First-principles data

r²SCAN predicts that glassy SnO<sub>2</sub>–HfO<sub>2</sub>–GeO<sub>2</sub> (65 mol% SnO<sub>2</sub>, 21 mol% HfO<sub>2</sub>, 14 mol% GeO<sub>2</sub>) (remark: a learned potential made the glass) has a static dielectric constant ε<sub>0</sub> of 14.828.
r²SCAN predicts that glassy HfO<sub>2</sub>–Nb<sub>2</sub>O<sub>5</sub>–SiO<sub>2</sub>–Al<sub>2</sub>O<sub>3</sub> (61.1 mol% HfO<sub>2</sub>, 16.8 mol% Nb<sub>2</sub>O<sub>5</sub>, 19.2 mol% SiO<sub>2</sub>, 3 mol% Al<sub>2</sub>O<sub>3</sub>) (remark: a learned potential made the glass) has a static dielectric constant ε<sub>0</sub> of 14.908.
r²SCAN gives glassy Ge<sub>25</sub>As<sub>28</sub>Se<sub>47</sub> (at.%) (remark: a learned potential made the glass) a static dielectric constant ε<sub>0</sub> of 11.958.
r²SCAN predicts that glassy Ta<sub>2</sub>O<sub>5</sub>–HfO<sub>2</sub>–Al<sub>2</sub>O<sub>3</sub> (39.1 mol% Ta<sub>2</sub>O<sub>5</sub>, 55.1 mol% HfO<sub>2</sub>, 5.8 mol% Al<sub>2</sub>O<sub>3</sub>) (remark: a learned potential made the glass) has a static dielectric constant ε<sub>0</sub> of 17.499.
r²SCAN gives glassy SnO<sub>2</sub>–Ga<sub>2</sub>O<sub>3</sub> (84.4 mol% SnO<sub>2</sub>, 15.6 mol% Ga<sub>2</sub>O<sub>3</sub>) (remark: a learned potential made the glass) a static dielectric constant ε<sub>0</sub> of 13.684.
r²SCAN gives amorphous Al64Si24Zr12 oxide (remark: a learned potential made the glass) a static dielectric constant ε<sub>0</sub> of 8.121.
r²SCAN gives glassy Ge<sub>40</sub>As<sub>13</sub>Se<sub>23</sub>S<sub>24</sub> (at.%) (remark: a learned potential made the glass) a static dielectric constant ε<sub>0</sub> of 13.507.
r²SCAN gives glassy SnO<sub>2</sub>–WO<sub>3</sub>–In<sub>2</sub>O<sub>3</sub> (79.8 mol% SnO<sub>2</sub>, 13.8 mol% WO<sub>3</sub>, 6.4 mol% In<sub>2</sub>O<sub>3</sub>) (remark: a learned potential made the glass) a static dielectric constant ε<sub>0</sub> of 14.708.